Q: What does r²SCAN give for Co substituting for Si at the Σ5 (310)[001] symmetric tilt grain boundary in fluorite CoSi$_2$ (antisite areal density 1/0.89 nm⁻²) (remark: not checked against measurements; the antisite atom relaxes over 1 Å off that site)?
A: The lowest segregation energy, referenced to a substitutional site in bulk CoSi$_2$ (negative values favour segregation) is -1.16 eV.

Q: What does RPBE give for Al substituting for Si at the coincidence interface of Si-terminated CoSi2(111) with Ta-terminated WC-type TaN(0001) (one solute atom per 0.86 nm², matched at 7:12 surface cells, rotated by 10.9°, TaN strained by -2.2% and -2.2%) (remark: not checked against measurements; an idealized interface, with no sites tried inside the TaN)?
A: The lowest segregation energy, referenced to a substitutional site in bulk CoSi$_2$ (negative values favour segregation) is -0.32 eV.

Q: What does r²SCAN give for Ti on an interfacial Si site (coincidence interface, Si-terminated CoSi$_2$(111) / β-Si$_3$N$_4$(0001)) (most compressed Si site, solute density 1/0.49 nm⁻², coincidence cell 4:1, twist 0°, ε(Si$_3$N$_4$) = -1.2%, -1.2%) (remark: not checked against measurements; an idealized interface, with no sites tried inside the Si3N4)?
A: The E$_{seg}$ vs. substitutional solute in bulk CoSi$_2$ (E$_{seg}$ < 0: segregation favored) is 0.26 eV.

Task: estimate the GGA-PBEsol result for S substituting for Co at the coincidence interface of Si-terminated CoSi2(111) with Ru(0001) (1 solute per 0.86 nm², 7:13 surface unit cell match, twist angle 5.2°, Ru strain 2% and 2%) (remark: not checked against measurements; an idealized interface, with no sites tried inside the Ru).
Answer: lowest segregation energy, referenced to a substitutional site in bulk CoSi$_2$ (negative values favour segregation) -0.35 eV

Q: What does r²SCAN give for the As-for-Si substitution at the CoSi$_2$(111)/3C-SiC(111) coincidence-lattice interface with Si/Si terminations (1 solute per 1.10 nm², 9:13 surface unit cell match, twist angle 13.9°, SiC strain 1.5% and 1.5%) (remark: not checked against measurements; an idealized interface, with no sites tried inside the SiC)?
A: The lowest segregation energy, referenced to a substitutional site in bulk CoSi$_2$ (negative values favour segregation) is -0.72 eV.